DFT results

Task: estimate the r2SCAN meta-GGA result for Zr2Nb2AlGa in Cmcm (remark: doubtful: the cell and its end members may not have kept one structure).
Answer: energy of mixing from ZrNbGa and ZrNbAl in the I4/mmm structure 1.883 meV/atom

Task: estimate the PBEsol+DMFT result for W2TaNbC4 in Pmmm.
Answer: largest lasting moment of a d shell in the paramagnet 0.051 μB, largest instantaneous moment of a d shell 1.646 μB and mass enhancement of the quasiparticles 1.013

Q: What does HSE06 hybrid DFT give for CoRu3 in C2/m?
A: The volume is 13 Å³/atom.

Q: What does r2SCAN meta-GGA give for Hg3SSe2 in Imm2?
A: The density is 7.734 g/cm³, the mean distance to the nearest neighbour is 2.603 Å, the lattice constant a is 4.310 Å, the lattice constant b is 12.95 Å, the lattice constant c is 6.092 Å and the mean distance from the Hg site to its 4 nearest neighbours is 2.641 Å.

Task: estimate the rSCAN result for Sc3N2 in P-3m1 (remark: doubtful: it includes the strain energy of another functional's geometry).
Answer: formation energy -1.8 eV/atom

Q: What does PET-OMat-S (machine-learned potential) give for Sr2IrNi2 in Immm (remark: without LO-TO splitting)?
A: The highest zone-center phonon is 214 cm-1.

Task: estimate the r2SCAN meta-GGA result for Na2MnSnTe4 in P-4 (remark: doubtful: it relaxed to a cell whose proportions differ from the given one's by over 8%).
Answer: longitudinal speed of sound in a polycrystal 2.524 km/s, transverse speed of sound in a polycrystal 1.113 km/s and elastic Debye temperature 112.3 K

Q: What does r2SCAN meta-GGA give for CaCdAsH in P63mc (+1% uniaxial strain along [11-20])?
A: The energy relative to the unstrained cell is 0.521 meV/atom and the uniaxial stress, positive in tension is 0.826 GPa.